Calculated properties

D0a Cu3Al, dilute Na impurity
functional: r2SCAN
solution energy of Na: 1.52 eV
ΔH_sol(Na) at saturation: 1.52 eV
volume change per Na solute atom: 5.3 Å^3
Na–vacancy binding energy: 0.34 eV